PaSc3Ru3 in #148 was studied in r²SCAN, where its mean atomic volume equals 18.1 Å³ per atom.
The (10-11) surface of Fe7Co in #166 was studied in r²SCAN, where its work function φ equals 3.91 eV.
Within the bands' velocities (r²SCAN, with PBEsol's spin-orbit correction), Sc5SbSe4 in #71 is found to have a plasma energy ħω_p (r2SCAN) of 4.67 eV.
In2Se5 in C2/m was studied in HSE06+D3, where its ΔEf equals -0.39 eV atom⁻¹.
Within r²SCAN, the (10-13) surface of BaAgAs in #194 is found to have a specific surface energy of 0.71 J m⁻².
Within r²SCAN, Sc3InN2 in #194 is found to have a ΔEf of -1.64 eV atom⁻¹.
The (100) surface of zinc orthosilicate-III was studied in r²SCAN+rVV10, where its specific surface energy equals 1.11 J m⁻².
AgCd3Cl8 in #12 was studied in HSE06 with spin-orbit coupling where it matters (remark: without spin-orbit coupling), where its me* equals 1.81 mₑ.
Within r²SCAN+DMFT at 600 K with no U on the anions, paramagnetic, at long wavelengths, Mg2Ni3O8 in #166 (double counting: following, bands: r2scan, kelvin: 600, wavelength: 633) is found to have a long-wavelength index of refraction from dynamical mean-field theory of 2.99.
Zr2TaC2 in #164 was studied in PBEsol with the coupling to phonons, where its linear specific heat coefficient equals 7.45 mJ/(mol K²).
Within r²SCAN, the (131) surface of ScPt2Si in #63 is found to have a work function φ of 4.28 eV.
Within r²SCAN+rVV10, CdSbP in C2 is found to have a κph,a (300 K, r2SCAN BTE) of 3.30 W/(m·K), a κ_lat,b (300 K, BTE, r2SCAN) of 2.16 W/(m·K), a lattice contribution to the c-axis thermal conductivity at room temperature from Boltzmann transport theory at the r2SCAN level of 2.46 W/(m·K), a phonon MFP at 50% of cumulative κL at room temperature from the Boltzmann transport equation with r2SCAN of 55.6 nm, a κL (avg., isotopically pure, 300 K, r2SCAN-BTE) of 2.59 W/(m·K) and a Γ_4ph/Γ_total of heat-carrying phonons at room temperature (r2SCAN, BTE) of 10.0 %.
LaRh2GeP in #129 was studied in phonons alone in r²SCAN, at 300 K, where its electron MFP at room temperature (r²SCAN, incl. SOC correction if any) equals 3.3 nm and its phonon-limited electrical resistivity at room temperature equals 52.48 μΩ-cm.
Within HSE, CdZnGe2P4 in #18 is found to have a ΔEf of -0.22 eV atom⁻¹.
Within r²SCAN+rVV10, pilsenite (Bi4Te3) is found to have a total magnetic moment per atom of 0.00 μ_B/atom.
The (010) surface of AgCu2SbS4 in #31 was studied in r²SCAN, where its specific surface energy equals 0.22 J m⁻².